Calculations on tetragonal germanium monoarsenide with DFT-PBE yield a lattice parameter along the a axis of 3.731 Å, a unit-cell parameter c of 6.035 Å, a ρ of 5.835 g/cm^3, a mean nearest-neighbour distance of 2.528 Å and a shortest interatomic distance of 2.528 Å. Experimentally, GeAs (I4mm) has a = 3.715, c = 5.832 Å (tetragonal high-pressure phase (distorted NaCl), quenched, X-ray precession photographs) and a density of 6.1 g/cm³ (tetragonal high-pressure phase (distorted NaCl), quenched, X-ray density). Calculations on a neutral V_{S} center (next to 1 Mo and 2 W) in orthorhombic WMo₃S₆Se₂ (Pmm2) (24-atom supercell, referenced to the pure elements) with PBE+D3(BJ) yield a formation enthalpy of 3.55 eV. Calculations on a neutral V_{C} center (next to 2 Hf and 4 Ta) in cubic HfTa₃C₄ (Pm3̄m) (32-atom supercell, referenced to the pure elements) with PET-OMat-S (machine-learned potential) yield a formation enthalpy of 0.62 eV. Calculations on a two-dimensional structure of trigonal CuInP₂Se₆ (copper indium selenophosphate) (P3̄1c) (1-layer-thick film) with PBE+D3(BJ) yield a CBM depth below vacuum of 4.38 eV. With DFT-PBE, we obtain for a (110)-oriented surface of cubic LiAg₂Ge (Fm3̄m) (11.4 Å thick film) an E_vac − EF of 4.20 eV. Calculations on cubic ordered AlAs₀.₂₅P₀.₇₅ (P4̄3m) with DFT-PBE yield an optical birefringence (extraordinary minus ordinary) of 0.000. Calculations on tetragonal ZnLa₂O₄ (I4/mmm) with PBE+D3+U (remark: doubtful) yield a hole conductivity effective mass (directional harmonic mean) of 0.838 m_0. With DFT-r2SCAN, we obtain for a (112̄0)-oriented surface of hexagonal Ca₃S₂Se (P6̄m2) (6.0 Å thick film) a CBM depth below vacuum of 2.30 eV. With RPBE, we obtain for the (010) surface of monoclinic HfO2 (P21/c) (7.8 Å film) a CBM depth below vacuum of 1.87 eV. In experiments on HfO2 (phase not stated), the electron affinity is 2.5 eV. With HSE03, we obtain for a Si_{B} center (site 1 of 4) in monoclinic AlGaB₄N₆ (Pm) (1 of 8 replaced) a calculated largest gap near EF of 1.381 eV, a calculated HOMO-LUMO energy gap ΔEHL of 0.481 eV, a total magnetic moment per cell of 0.996 Bohr magnetons and a maximum site-projected spin moment of 0.073 Bohr magnetons. With DFT-PBE, we obtain for a (112̄0)-oriented surface of trigonal Zn₃SSeTe (P3m1) (6.1 Å thick film) a mean nearest-neighbour distance of 2.405 Å, a film thickness t from the outermost nuclear positions of 4.822 Å and a shortest interatomic distance of 2.284 Å. Calculations on a Nb_{Ta} center (site 3 of 3) in trigonal Hf₂ZrTa₃N₆ (P3m1) (doped with 16.7% niobium) with DFT-PBEsol yield a near-Fermi-level density of states (DOS, window half-width ≈ 0.4 eV) of 0.302 states/eV per atom. Calculations on a (001)-oriented surface of baddeleyite-type TaNO (10.3 Å thick film) with DFT-PBE yield a γ_surf of 1.60 J m⁻². Calculations on a (111)-oriented surface of fluorite-type nickel disilicide (6.2 Å thick film) with DFT-PBE (remark: doubtful: it includes the strain energy of another functional's geometry) yield a γ_surf of 1.03 J m⁻². With DFT-PBEsol, we obtain for orthorhombic Co₃Pt₂Cu₃Al₈ (Pmm2) a cell volume per atom of 12.6 A^3/atom. Calculations on a Sb_{Sn} center (next to 1 Si and 3 Sn) in monoclinic ordered Sn₀.₄Si₀.₆ (C2/m) (1 of 12 replaced) with DFT-PBEsol yield a lattice parameter along the a axis of 7.160 Å, a lattice parameter b of 4.133 Å, a unit-cell parameter c of 17.27 Å, an average distance from the impurity site to the 4 nearest atoms of 2.717 Å and a ΔV/V (per-atom volumes) of 0.112 %. Calculations on CoAg2Cu (P4mm) with EAM (force field) yield a cell volume per atom of 14.5 A^3/atom. With PET-OMat-S (machine-learned potential), we obtain for a (110)-oriented surface of orthorhombic ordered Ta₀.₅Nb₀.₅N (Cmc2₁) (12.3 Å thick film) a γ_surf of 2.60 J m⁻². Calculations on a neutral V_{C} center in rhombohedral Nb₂CO (R3̄m) (28-atom supercell, referenced to the pure elements) with DFT-PBE (remark: doubtful: it includes the strain energy of another functional's geometry) yield a formation enthalpy of 0.39 eV. With rigid-ion Morse (force field), we obtain for SnSiO4 (Cmmm) a cell volume per atom of 10.1 A^3/atom. With DFT-r2SCAN, we obtain for the (100) surface of Pb2SSe (P4/nmm) (8.5 Å film) a γ_surf of 0.27 J m⁻². With CHGNet 0.3.0+D3(BJ) (machine-learned potential), we obtain for a sheet of 3R-MoS2 (R3m) (4 layers) a cleavage energy of 0.47 J m⁻². Calculations on a sheet of Hf2ZrS6 (C2/m) (1 layer) with PET-OMAD-S+D3(BJ) (machine-learned potential) yield a cleavage energy of 0.66 J m⁻². With optB88-vdW, we obtain for a two-dimensional structure of 2H-tantalum(IV) sulfide (4-layer-thick film) a near-Fermi-level density of states (DOS, window half-width ≈ 0.2 eV) of 0.758 states/eV per atom.